Computed values

Pd3Nb2 (space group I4/mmm) / r²SCAN / spectral width of the indefinite-permittivity range: 0.00 eV / absorptive part ε_2 of the interband dielectric function averaged from 800 to 2500 nm: 61
NbWB2 (space group Amm2) / r²SCAN / density of states at the Fermi level: 0.36 per eV per atom